Calculated properties

crystal	case	functional	remark	log10(Keq) at T = 25 °C
the aqueous equilibrium [TaO(OH)3(H2O)2] + C2H4O3 ⇌ [Ta(C2H2O3)(OH)3(H2O)] + 2 H2O	ligand, in any protonation state: glycolate	ωB97M-V/SMD//B3LYP-D4 with 12 explicit outer waters plus a DLPNO-CCSD(T) correction found without them	not checked against measurements, and ωB97M-V/SMD's mean absolute error on binding constants is 1.8 log units	3.0